V2ZnCu (space group P4mm, tetragonal) by PET-MAD-S 1.6 (machine-learned potential) => formation energy 0.0 eV/atom